Computed values

At the r2SCAN level, TaC (tantalum(IV) carbide) [Fm3̄m, #225] (under (001)[110] shear, all other stress components relaxed) shows an interatomic distance of the most elongated Ta-C neighbor pair at 17.5% applied shear strain of 2.288 angstrom.